Simulation summary

When a surface Zr atom (bonded to 6 O, and to As of the adsorbate; 1.6 Å below the adsorbate-free surface's top heavy atom) beside intact adsorbed AsH3 on monoclinic ZrO₂(1̄11) hydroxylated to 4.5 bridged OH groups/nm² (adsorption density 0.75 nm⁻²) is calculated with PBEsol ΔSCF on r2SCAN+rVV10 geometries (remark: its lab check passed, but had no case like this; less sure for a transition metal in a compound), the binding energy offset of the zirconium 3d5/2 photoemission peak from the substrate's own peak is -0.24 eV.

When a surface Cu atom (bonded to 8 Cu, and to C and Al of the adsorbate; 0.1 Å above the adsorbate-free surface's top heavy atom) beside the adsorbed product of the step AlMe* → Al* + Me* (earlier: AlMe3 monomer dissociates at its bond to Me, then the fragment gives Me to the face) on pristine Cu(111) (adsorption density 1.14 nm⁻²) is calculated with r2SCAN+rVV10 (remark: the product may have lower forms), the shortest Cu-Cu bond distance is 2.48 Å, the longest Cu-Cu bond distance is 2.59 Å, the r(Cu_surf–C_ads) is 2.24 Å and the r(Cu_surf–Al_ads) is 2.54 Å.

We ran LAK on r2SCAN geometries on an O atom (bonded to 3 In and 1 Zn; 2.64 Å from the defect) at an O vacancy holding one H (charge +1; as H on metal; the missing O was bonded to 2 In and 2 Zn; nearest metals Zn at 1.7 Å, Zn at 1.8 Å, In at 2.5 Å, In at 2.7 Å and Zn at 3.6 Å) in a-In–Ga–Zn–O with cation ratio In:Ga:Zn = 3:1:1 (remark: such values missed their lab check; a learned potential made the glass) and found that its ¹⁷O NMR quadrupolar coupling parameter C_Q is 1.45 MHz.

When the band of the torsion of OH bonded to Si (one mode per cell) at the reacting site before the step O-MoCl4* + SiH4 → O-MoHCl3* + SiH3Cl (earlier: MoCl5 binds at O-H and loses Cl as HCl) on α-cristobalite SiO2(101) with 4.9 single silanols per nm² (1.6 nm² cell) is calculated with rev-vdW-DF2 (remark: such values missed their lab check in r2SCAN+rVV10), the harmonic normal-mode frequency is 486 cm⁻¹.

We ran LDA on tetragonal (P42/nmc) ZrO2 with Gd on 12.5% of the cation sites and compensating vacancies on 3.12% of the O sites (clamped to the polar phase's (001) plane at +2% biaxial strain, in its own lowest orientation, one quasi-random Zr28Gd4O62 cell) (remark: not checked against measurements; the tetragonal cell is distorted, and is tetragonal only on average) and found that its pseudocubic short-axis length is 5.055 Å, its intermediate pseudocubic lattice parameter is 5.166 Å and its maximum pseudocubic lattice parameter is 5.333 Å.

We ran optB88-vdW//rev-vdW-DF2 on the reaction O2* → 2 O* on Rh(211) precovered with 1.7 (MeCp) per nm² (1.78 nm² cell) (remark: the same calculation in rev-vdW-DF2 missed its lab check on clean surfaces' barriers; the layer has a lower arrangement that the search missed; counts from the reactant's rearranged layer; the top may be too high, as its layer is in a higher form than the reactant's; the clean surface's value is doubtful; the clean surface's cell may differ in width) and found that its change in apparent activation energy relative to the clean surface, both measured from the gas phase is -0.22 eV.

We ran r2SCAN+rVV10 on the ligand transfer F* + Zn(C2H5)2 → C2H5* + ZnF(C2H5), which hands C2H5 to a top Al atom (originally bonded to 4 F and 2 O) on amorphous AlOF (1.39 nm² surface cell) (remark: not checked against measurements; one site of one small amorphous model; the starting site has a lower form) and found that its adsorption energy of the unreacted molecule (negative = exothermic) is -0.79 eV, its reaction energy before product desorption, relative to the separated reactants is -0.13 eV and its net reaction energy including product desorption, relative to the separated reactants, for the lowest-energy surface form found is 1.07 eV.

We ran PBEsol on HSE06 geometries on the V_Si-Sn_Ge associate in zinc-blende SiGe in F4̄3m, No. 216 (an ordered alloy, charge 0, spin 1, about C3v symmetry, nucleus: Si with 3 Ge at 2.39 to 2.44 Å and 1 Sn at 2.70 Å, 4.31 Å from the atom with the most spin, mean of 3 alike) (remark: the ground state is unsure; probably depends on the cell's size; the isotropic part lacks core polarization) and found that its ²⁹Si isotropic hyperfine coupling constant is -18.9 MHz and its anisotropic part b of the silicon-29 hyperfine interaction (where A∥ = a + 2b) is -3.18 MHz.

When an O atom (bonded to 2 In, 1 Ga and 1 Zn; 3.38 Å from the defect) at an O vacancy holding one H (charge +1; as H on metal; the missing O was bonded to 2 In, 1 Ga and 1 Zn; nearest metals Ga at 1.8 Å, Zn at 2.1 Å, In at 2.2 Å, In at 2.5 Å and In at 3.4 Å) in a-In–Ga–Zn–O with cation ratio In:Ga:Zn = 3:2:1 is calculated with r2SCAN (remark: not checked against measurements; a learned potential made the glass; without the cell's charged background, about 0.2 eV higher per unit of positive charge; with the core hole its sign may differ), the O 1s binding energy shift without final-state effects, relative to the O average in the defect-free film is -0.13 eV and the initial-state O 1s core-level shift (CLS) from the same atom's binding energy in the pristine structure is 0.11 eV.

When the aqueous oxidation of the Si-H bond of Si(OSiH3)3-H (a cluster model of silicon's native oxide) by Br2 (3 further explicit waters, etchant at 1 mol/L, one-step oxidation) is calculated with r2SCAN-D4/SMD//B3LYP-D4 (remark: this method missed its lab check), the ΔG of the reactant complex vs. separated reactants (25 °C) is 33.8 kJ mol⁻¹, the Gibbs energy of the transition state relative to the separated reactants (Si-O forms, H-Br forms, Si-H breaks and Br-Br breaks, 25 °C) is 56.9 kJ/mol and the G(product complex) − G(separated reactants) at 25 °C is -236.5 kJ mol⁻¹.

When the Fᵢ-C_Si associate in 4H-silicon carbide (hexagonal Si site, spin moment 1 μB in charge state 0 and 0 μB in charge state -1, metastable in charge state -1) is calculated with HISS + one-dimensional multiphonon theory with HSE06 coupling (remark: one charge is never the lowest (negative U); the pair isn't bound at some charges; such values missed their lab check badly, and real capture can be far faster), the direct multiphonon-emission cross section for conduction-band electron capture at 300 K, q = 0 is 1.2e-15 cm².

We ran r2SCAN on an O atom (of a hydroxyl; neighbours Ga at 2.01 Å (which has 5 O), In at 2.18 Å (6 O), In at 2.38 Å (6 O); H at 0.972 Å; 0.97 Å from the defect) at interstitial H (charge +1; as a hydroxyl; nearest metals Ga at 2.5 Å, In at 2.6 Å, In at 2.8 Å, In at 2.8 Å and In at 3.1 Å) in a-In–Ga–Zn–O with cation ratio In:Ga:Zn = 2:3:1 (remark: such values missed their lab check; a learned potential made the glass; the sign means little, as η is near 1) and found that its ¹⁷O NMR quadrupolar coupling parameter C_Q is -6.21 MHz and its EFG asymmetry parameter η is 0.93.